DFT results

Formula; Space group; Case; Functional; Remark; E_f [eV atom⁻¹]
LaOs₃Sn₂; P6/mmm, No. 191; -; PET-OMat-S (machine-learned potential); -; 0.1
Nb₂WMoSe₈; Pmm2, No. 25; -; r2SCAN+rVV10; doubtful: it includes the strain energy of another functional's geometry; -0.8
SnTiFe2H2; Amm2; -; MACE-MPA-0 (machine-learned potential); -; 0.0
Cu6AlSn; Pmm2; -; optB88-vdW; -; -0.1
MoReS4; P-6m2; -; PBE; doubtful: it includes the strain energy of another functional's geometry; -0.6
LiAuCu; Imma, No. 74; -; PBE; -; -0.3
TiCrC₂; R3̄m, No. 166; -; LDA; doubtful: it includes the strain energy of another functional's geometry; -0.5
SiGeO₄; Pmn2₁, No. 31; -; PBEsol; -; -2.3
GeSiCSn; Pmn2₁, No. 31; -; LDA; doubtful: it includes the strain energy of another functional's geometry; 0.2
In₃SbTe₆; -; 2D slab; PBEsol; -; -0.2
G-phase Nb₆Co₁₆Ge₇; -; -; PBE; -; -0.3
Pb₂TiNbO₆; P4/mmm, No. 123; -; r2SCAN; -; -2.4
Rb₂KFe₂F₇; I4/mmm, No. 139; -; PBE+U; -; -2.8
HfZr2N3; P-3m1; -; vdW-DF-cx; doubtful: it includes the strain energy of another functional's geometry; -2.2
Rb₄ZrSe₄; P4̄3m, No. 215; -; MACE-MPA-0 (machine-learned potential); -; -1.2
PdZnAl₆; Pmmm, No. 47; -; PET-MAD-S 1.6 (machine-learned potential); -; -0.2